| crystal | space group | system | functional | result |
|---|---|---|---|---|
| Pd₂Sb | Cc, No. 9 | Bi-on-Sb substitution (9-fold site), 1 in 12 | DFT-r2SCAN | unit cell dimension a 3.449 Å; lattice constant b 17.63 Å; c-axis lattice parameter 6.991 Å; average distance from the dopant site to its 9 nearest neighbors 2.809 Å; atomic volume change ΔΩ/Ω_0 0.738 % |
| Ca₂Pt₂In₃Sn | Cm, No. 8 | - | DFT-r2SCAN | unit cell dimension a 10.66 Å; lattice constant b 4.437 Å; c-axis lattice parameter 7.660 Å; angle between the a and c axes of the conventional cell 90.36 ° |
| CdHg2Zn2S5 | R3m | - | DFT-HSE06 | unit cell dimension a 4.029 Å; c-axis lattice parameter 49.94 Å; volumetric mass density 5.710 g/cm^3; average nearest-neighbor distance ⟨d_NN⟩ 2.443 Å; closest atom–atom distance 2.340 Å |
| SnSi5 | P1 | As substituting for Si (site 8 of 10), 1 in 30 | DFT-r2SCAN | unit cell dimension a 3.986 Å; lattice constant b 7.993 Å; c-axis lattice parameter 8.878 Å; average distance from the dopant site to its 4 nearest neighbors 2.467 Å; atomic volume change ΔΩ/Ω_0 0.174 % |
| BaYP₂O₈ | P-3m1, No. 164 | N-on-O substitution (1-fold site), 1 in 24 | DFT-r2SCAN | unit cell dimension a 5.393 Å; c-axis lattice parameter 7.613 Å; average distance from the dopant site to its nearest neighbor 1.677 Å; atomic volume change ΔΩ/Ω_0 -0.356 % |
| YRh2Pt | C2/m | Co substituting for Pt (site 1 of 2), 1 in 9 | DFT-r2SCAN | unit cell dimension a 9.122 Å; lattice constant b 5.258 Å; c-axis lattice parameter 9.200 Å; average distance from the dopant site to its 6 nearest neighbors 2.575 Å; atomic volume change ΔΩ/Ω_0 -0.615 % |
| Mg2Pd3Cu3 | Pmmm | - | DFT-r2SCAN | unit cell dimension a 3.900 Å; lattice constant b 4.006 Å; c-axis lattice parameter 7.137 Å |
| PtSnMoS₆ | P312, No. 149 | - | r2SCAN+rVV10 | unit cell dimension a 6.254 Å; c-axis lattice parameter 5.569 Å; volumetric mass density 5.301 g/cm^3; average nearest-neighbor distance ⟨d_NN⟩ 2.421 Å; mean interlayer spacing ⟨d⟩ 5.569 Å |
| AgAlSe₂ | P4₂/m, No. 84 | Cd-on-Al substitution, 1 in 8 | DFT-r2SCAN | unit cell dimension a 6.214 Å; c-axis lattice parameter 6.146 Å; average distance from the dopant site to its 4 nearest neighbors 2.683 Å; atomic volume change ΔΩ/Ω_0 -1.195 % |
| Sb₄AsTe₇ | P-3m1, No. 164 | - | rVV10 | unit cell dimension a 4.440 Å; c-axis lattice parameter 23.22 Å |
| CuBC₄N₄ | P-43m, No. 215 | Ag-on-Cu substitution, 1 in 4 | DFT-r2SCAN | unit cell dimension a 5.468 Å; average distance from the dopant site to its 4 nearest neighbors 2.216 Å; atomic volume change ΔΩ/Ω_0 4.653 % |
| BaPdIn | C2/m, No. 12 | - | DFT-r2SCAN | unit cell dimension a 12.63 Å; lattice constant b 4.738 Å; c-axis lattice parameter 5.976 Å; volumetric mass density 6.761 g/cm^3; average nearest-neighbor distance ⟨d_NN⟩ 2.825 Å; angle between the a and c axes of the conventional cell 100.0 ° |
| LiBH4 | Ama2 | - | DFT-PBEsol | unit cell dimension a 6.181 Å; lattice constant b 5.611 Å; c-axis lattice parameter 5.565 Å |
| Pb₃SnSSe₃ | Amm2, No. 38 | - | DFT-HSE06 | unit cell dimension a 4.294 Å; lattice constant b 12.17 Å; c-axis lattice parameter 8.725 Å |
| Hf₂MnCo₃ | R-3m, No. 166 | - | DFT-PBEsol | unit cell dimension a 4.884 Å; c-axis lattice parameter 11.53 Å |
| InGa₂BAs₄ | R3m, No. 160 | - | DFT-r2SCAN | unit cell dimension a 3.940 Å; c-axis lattice parameter 39.08 Å; volumetric mass density 5.355 g/cm^3; average nearest-neighbor distance ⟨d_NN⟩ 2.341 Å; closest atom–atom distance 2.053 Å |
| Ba₅Hf₄S₁₃ | I4/mmm, No. 139 | Rb-on-Ba substitution (site 2 of 3), 1 in 10 | DFT-r2SCAN | unit cell dimension a 4.992 Å; c-axis lattice parameter 45.58 Å; average distance from the dopant site to its 12 nearest neighbors 3.566 Å; atomic volume change ΔΩ/Ω_0 0.150 % |
| Mg5PdAg4 | P4/mmm | - | DFT-r2SCAN | unit cell dimension a 3.255 Å; c-axis lattice parameter 16.55 Å; volumetric mass density 6.244 g/cm^3; average nearest-neighbor distance ⟨d_NN⟩ 2.824 Å; closest atom–atom distance 2.755 Å |
| In5P2As3 | C2 | - | DFT-HSE06 | unit cell dimension a 13.46 Å; lattice constant b 6.024 Å; c-axis lattice parameter 9.522 Å; volumetric mass density 5.232 g/cm^3; average nearest-neighbor distance ⟨d_NN⟩ 2.585 Å; angle between the a and c axes of the conventional cell 135.0 ° |
| Ir₄CoAl₅ | P4/mmm, No. 123 | - | DFT-PBEsol | unit cell dimension a 2.964 Å; c-axis lattice parameter 14.74 Å; volumetric mass density 12.34 g/cm^3; average nearest-neighbor distance ⟨d_NN⟩ 2.546 Å; closest atom–atom distance 2.481 Å |
| CrB-type NbB | - | Cl-on-B substitution, 1 in 14 | DFT-r2SCAN | unit cell dimension a 3.309 Å; lattice constant b 8.757 Å; c-axis lattice parameter 3.229 Å; average distance from the dopant site to its 2 nearest neighbors 2.367 Å; atomic volume change ΔΩ/Ω_0 2.440 % |
| Mg₃AuZn₈ | R3m, No. 160 | - | DFT-r2SCAN | unit cell dimension a 5.100 Å; c-axis lattice parameter 24.95 Å |
| Cu₂TlAlSe₄ | I-42m, No. 121 | Mn-on-Cu substitution, 1 in 8 | DFT-r2SCAN | unit cell dimension a 5.849 Å; c-axis lattice parameter 11.25 Å; average distance from the dopant site to its 4 nearest neighbors 2.532 Å; atomic volume change ΔΩ/Ω_0 2.086 % |
| BaMnFeP₂ | I-4m2, No. 119 | - | DFT-PBEsol | unit cell dimension a 3.790 Å; c-axis lattice parameter 12.14 Å |
| YScN₂ | C2, No. 5 | - | DFT-r2SCAN | unit cell dimension a 5.772 Å; lattice constant b 9.991 Å; c-axis lattice parameter 5.768 Å |
| L1₁-ordered PtCu | - | Ge-on-Pt substitution, 1 in 16 | DFT-r2SCAN | unit cell dimension a 2.723 Å; c-axis lattice parameter 12.71 Å; average distance from the dopant site to its 12 nearest neighbors 2.664 Å; atomic volume change ΔΩ/Ω_0 -0.100 % |
| In4Se3S | P-6m2 | Bi substituting for Se (site 2 of 3), 1 in 18 | r2SCAN+D3(BJ) | unit cell dimension a 3.988 Å; c-axis lattice parameter 33.86 Å; average distance from the dopant site to its 3 nearest neighbors 2.896 Å; atomic volume change ΔΩ/Ω_0 1.054 % |
| LiNbO3-type ZnSnO₃ | - | Pd-on-Zn substitution, 1 in 8 | DFT-r2SCAN | unit cell dimension a 5.291 Å; c-axis lattice parameter 14.06 Å; average distance from the dopant site to its 3 nearest neighbors 2.177 Å; atomic volume change ΔΩ/Ω_0 1.096 % |
| BaPd₆Ge₄ | P-6m2, No. 187 | - | DFT-r2SCAN | unit cell dimension a 7.277 Å; c-axis lattice parameter 4.153 Å |
| Ga4PAs3 | P-4m2 | Ge substituting for P, 1 in 4 | DFT-r2SCAN | unit cell dimension a 3.969 Å; c-axis lattice parameter 11.31 Å; average distance from the dopant site to its 4 nearest neighbors 2.425 Å; atomic volume change ΔΩ/Ω_0 0.818 % |
| Sc3NiGa3Ge2 | P-62m | - | DFT-r2SCAN | unit cell dimension a 6.649 Å; c-axis lattice parameter 3.940 Å; volumetric mass density 6.031 g/cm^3; average nearest-neighbor distance ⟨d_NN⟩ 2.587 Å; closest atom–atom distance 2.512 Å |
| Sc2SbTe | R-3m | - | DFT-r2SCAN | unit cell dimension a 4.160 Å; c-axis lattice parameter 20.46 Å; volumetric mass density 5.512 g/cm^3; average nearest-neighbor distance ⟨d_NN⟩ 2.920 Å; closest atom–atom distance 2.894 Å |